{"compound": "HfTiF8", "space_group": "P2", "method": "PBE+D3(BJ)", "D_calc [g/cm³]": 4.287, "average nearest-neighbour interatomic distance [Å]": 1.880, "lattice parameter along the a axis [Å]": 5.081, "lattice parameter b [Å]": 6.000, "c-axis lattice parameter [Å]": 5.107, "β (conventional cell) [°]": 109.7}
{"compound": "CuAl", "space_group": "Fd-3m", "expt.": "CuAl (η, C2/m): density 5.31 g/cm³", "method": "PBEsol", "D_calc [g/cm³]": 5.596, "average nearest-neighbour interatomic distance [Å]": 2.594, "lattice parameter along the a axis [Å]": 5.990, "⟨d_NN⟩ (Cu site, 8-fold coordination) [Å]": 2.594}
{"compound": "antiperovskite Cr3GaN", "space_group": "Pm-3m", "expt.": "a = 3.868 Å (cubic)", "method": "PBE", "D_calc [g/cm³]": 7.130, "average nearest-neighbour interatomic distance [Å]": 2.069, "lattice parameter along the a axis [Å]": 3.822, "⟨d_NN⟩ (Cr site, 2-fold coordination) [Å]": 1.911}
{"compound": "dhcp aluminum", "expt.": "Al (fcc, Fm-3m): density 2.71 g/cm³ (293 K)", "method": "PBE", "D_calc [g/cm³]": 2.717, "average nearest-neighbour interatomic distance [Å]": 2.838, "lattice parameter along the a axis [Å]": 2.838, "c-axis lattice parameter [Å]": 9.457, "minimum distance from Al to any other atom [Å]": 2.838}
{"compound": "NbWCo4", "space_group": "F-43m", "system": "-1.5% axial strain in the [110] direction", "method": "PBEsol", "D_calc [g/cm³]": 11.99, "average nearest-neighbour interatomic distance [Å]": 2.437, "minimum distance from Co to its nearest neighbors [Å]": 2.286, "maximum distance from Co to its first-shell neighbors [Å]": 2.340, "mean transverse strain ε_trans [%]": 0.459}
{"compound": "ordered HgSe0.8Te0.2", "space_group": "Imm2", "method": "PBEsol", "D_calc [g/cm³]": 7.991, "average nearest-neighbour interatomic distance [Å]": 2.672, "lattice parameter along the a axis [Å]": 4.404, "lattice parameter b [Å]": 21.99, "c-axis lattice parameter [Å]": 6.207, "⟨d_NN⟩ (Hg site, 4-fold coordination) [Å]": 2.694}
{"compound": "CoRhPt2Cu2", "space_group": "Pmm2", "method": "PBEsol", "D_calc [g/cm³]": 14.48, "average nearest-neighbour interatomic distance [Å]": 2.571, "lattice parameter along the a axis [Å]": 2.677, "lattice parameter b [Å]": 3.673, "c-axis lattice parameter [Å]": 7.920, "⟨d_NN⟩ (Pt site, 12-fold coordination) [Å]": 2.640}
{"compound": "Li2CdSnSi2", "space_group": "R3m", "method": "PBEsol", "D_calc [g/cm³]": 4.218, "average nearest-neighbour interatomic distance [Å]": 2.605, "lattice parameter along the a axis [Å]": 4.375, "c-axis lattice parameter [Å]": 21.46, "⟨d_NN⟩ (Si site, 8-fold coordination) [Å]": 2.682}
{"compound": "K6NbPSe8", "space_group": "R3", "method": "r2SCAN", "D_calc [g/cm³]": 3.232, "average nearest-neighbour interatomic distance [Å]": 2.678, "lattice parameter along the a axis [Å]": 11.62, "c-axis lattice parameter [Å]": 13.04, "⟨d_NN⟩ (P site, 4-fold coordination) [Å]": 2.228}
{"compound": "ZnSn3O4", "space_group": "P4mm", "method": "rev-vdW-DF2", "D_calc [g/cm³]": 5.693, "average nearest-neighbour interatomic distance [Å]": 2.157, "lattice parameter along the a axis [Å]": 3.869, "c-axis lattice parameter [Å]": 9.461, "⟨d_NN⟩ (Zn site, 4-fold coordination) [Å]": 2.008}
{"compound": "RuNi3Ge2Si2", "space_group": "Pm", "method": "PBEsol", "D_calc [g/cm³]": 7.733, "average nearest-neighbour interatomic distance [Å]": 2.331, "lattice parameter along the a axis [Å]": 5.499, "lattice parameter b [Å]": 3.103, "c-axis lattice parameter [Å]": 6.024, "β (conventional cell) [°]": 90.51}
{"compound": "Mg2PCl", "space_group": "P-4m2", "method": "PBE", "D_calc [g/cm³]": 1.694, "average nearest-neighbour interatomic distance [Å]": 2.562, "lattice parameter along the a axis [Å]": 4.000, "c-axis lattice parameter [Å]": 7.046, "⟨d_NN⟩ (Mg site, 4-fold coordination) [Å]": 2.678}
{"compound": "ordered Ga0.5Al0.5P", "space_group": "Pmc2_1", "method": "PBEsol", "D_calc [g/cm³]": 3.245, "average nearest-neighbour interatomic distance [Å]": 2.358, "lattice parameter along the a axis [Å]": 3.850, "lattice parameter b [Å]": 6.661, "c-axis lattice parameter [Å]": 6.333, "⟨d_NN⟩ (P site, 4-fold coordination) [Å]": 2.362}
{"compound": "Ta2NbSi6", "space_group": "C222", "method": "PBE", "D_calc [g/cm³]": 7.814, "average nearest-neighbour interatomic distance [Å]": 2.586, "lattice parameter along the a axis [Å]": 4.810, "lattice parameter b [Å]": 8.336, "c-axis lattice parameter [Å]": 6.606, "⟨d_NN⟩ (Nb site, 10-fold coordination) [Å]": 2.713}
{"compound": "Sc2LuAlO6", "space_group": "R3", "method": "PBE", "D_calc [g/cm³]": 5.549, "average nearest-neighbour interatomic distance [Å]": 2.009, "lattice parameter along the a axis [Å]": 5.315, "c-axis lattice parameter [Å]": 14.23, "⟨d_NN⟩ (Lu site, 3-fold coordination) [Å]": 2.148}
{"compound": "LuAg2In", "space_group": "Fm-3m", "method": "PBE", "D_calc [g/cm³]": 10.06, "average nearest-neighbour interatomic distance [Å]": 3.004, "lattice parameter along the a axis [Å]": 6.937, "⟨d_NN⟩ (Ag site, 8-fold coordination) [Å]": 3.004}
{"compound": "CoAuSn8", "space_group": "C222", "method": "PBE", "D_calc [g/cm³]": 8.162, "average nearest-neighbour interatomic distance [Å]": 2.729, "lattice parameter along the a axis [Å]": 6.526, "lattice parameter b [Å]": 11.54, "c-axis lattice parameter [Å]": 6.513, "⟨d_NN⟩ (Co site, 8-fold coordination) [Å]": 2.710}
{"compound": "ordered PtGe0.25Si0.75", "space_group": "Pmc2_1", "method": "PBEsol", "D_calc [g/cm³]": 12.78, "average nearest-neighbour interatomic distance [Å]": 2.433, "lattice parameter along the a axis [Å]": 3.621, "lattice parameter b [Å]": 11.96, "c-axis lattice parameter [Å]": 5.625, "⟨d_NN⟩ (Pt site, 10-fold coordination) [Å]": 2.685}
{"compound": "Li2CuP", "space_group": "Fm-3m", "method": "PBEsol", "D_calc [g/cm³]": 3.769, "average nearest-neighbour interatomic distance [Å]": 2.494, "lattice parameter along the a axis [Å]": 5.759, "⟨d_NN⟩ (P site, 8-fold coordination) [Å]": 2.494}
{"compound": "HfSn3S3Se5", "space_group": "P3m1", "method": "rev-vdW-DF2", "D_calc [g/cm³]": 5.726, "average nearest-neighbour interatomic distance [Å]": 2.658, "lattice parameter along the a axis [Å]": 3.768, "c-axis lattice parameter [Å]": 24.18, "⟨d_NN⟩ (Hf site, 6-fold coordination) [Å]": 2.629}
{"compound": "Cs2AgInI6 double perovskite", "method": "r2SCAN", "D_calc [g/cm³]": 4.918, "average nearest-neighbour interatomic distance [Å]": 3.206, "lattice parameter along the a axis [Å]": 11.91, "⟨d_NN⟩ (I site, 2-fold coordination) [Å]": 2.977}
{"compound": "Ca2HfZrO6", "space_group": "Fm-3m", "method": "PBEsol", "D_calc [g/cm³]": 5.445, "average nearest-neighbour interatomic distance [Å]": 2.204, "lattice parameter along the a axis [Å]": 8.163, "⟨d_NN⟩ (Ca site, 12-fold coordination) [Å]": 2.886}
{"compound": "Cs2RbTaSe8", "space_group": "I-42m", "method": "LDA", "D_calc [g/cm³]": 5.332, "average nearest-neighbour interatomic distance [Å]": 2.622, "lattice parameter along the a axis [Å]": 8.708, "c-axis lattice parameter [Å]": 9.561, "mean radius of the first coordination shell around the selenium site [Å]": 2.352}
{"compound": "PbGe7", "space_group": "Pmm2", "method": "r2SCAN", "D_calc [g/cm³]": 5.976, "average nearest-neighbour interatomic distance [Å]": 2.492, "lattice parameter along the a axis [Å]": 4.109, "lattice parameter b [Å]": 8.258, "c-axis lattice parameter [Å]": 5.859, "⟨d_NN⟩ (Pb site, 4-fold coordination) [Å]": 2.678}
{"compound": "InAlPBi", "space_group": "R3m", "method": "PBEsol", "D_calc [g/cm³]": 5.641, "average nearest-neighbour interatomic distance [Å]": 2.580, "lattice parameter along the a axis [Å]": 4.231, "c-axis lattice parameter [Å]": 21.74, "⟨d_NN⟩ (Bi site, 4-fold coordination) [Å]": 2.788}
{"compound": "La2GeMoN4", "space_group": "P-6m2", "method": "PBEsol", "D_calc [g/cm³]": 7.537, "average nearest-neighbour interatomic distance [Å]": 2.325, "lattice parameter along the a axis [Å]": 3.284, "c-axis lattice parameter [Å]": 11.85, "⟨d_NN⟩ (Ge site, 6-fold coordination) [Å]": 2.436}
{"compound": "MnFeCo3Pt3", "space_group": "Pmmm", "method": "LDA", "D_calc [g/cm³]": 15.03, "average nearest-neighbour interatomic distance [Å]": 2.522, "lattice parameter along the a axis [Å]": 3.617, "lattice parameter b [Å]": 3.636, "c-axis lattice parameter [Å]": 7.332, "⟨d_NN⟩ (Pt site, 12-fold coordination) [Å]": 2.589}
{"compound": "antimony", "space_group": "Im-3m", "expt.": "Sb (R-3m): density 6.69 g/cm³ (300 K)", "method": "PBEsol", "D_calc [g/cm³]": 7.801, "average nearest-neighbour interatomic distance [Å]": 3.229, "lattice parameter along the a axis [Å]": 3.729, "⟨d_NN⟩ (Sb site, 8-fold coordination) [Å]": 3.229}
{"compound": "Ge7C", "space_group": "P3m1", "method": "PBEsol", "D_calc [g/cm³]": 5.359, "average nearest-neighbour interatomic distance [Å]": 2.284, "lattice parameter along the a axis [Å]": 3.834, "c-axis lattice parameter [Å]": 25.34, "⟨d_NN⟩ (C site, 4-fold coordination) [Å]": 2.210}
{"compound": "Ni6Si2Ge", "space_group": "P-6", "system": "at 10 GPa", "method": "PBEsol", "D_calc [g/cm³]": 8.463, "average nearest-neighbour interatomic distance [Å]": 2.307, "minimum distance from Ni to its nearest neighbors [Å]": 2.267, "relative volume change [%]": -4.692}
{"compound": "SnWO5", "space_group": "Pmc21", "method": "rev-vdW-DF2", "D_calc [g/cm³]": 5.838, "average nearest-neighbour interatomic distance [Å]": 1.868, "lattice parameter along the a axis [Å]": 3.460, "lattice parameter b [Å]": 11.68, "c-axis lattice parameter [Å]": 5.383, "⟨d_NN⟩ (Sn site, 4-fold coordination) [Å]": 1.991}
{"compound": "K3CrF6", "space_group": "Fm-3m", "expt.": "a = 8.54 Å (cubic, X-ray powder diffraction)", "method": "PBEsol", "D_calc [g/cm³]": 2.858, "average nearest-neighbour interatomic distance [Å]": 2.195, "lattice parameter along the a axis [Å]": 8.699, "⟨d_NN⟩ (Cr site, 6-fold coordination) [Å]": 1.905}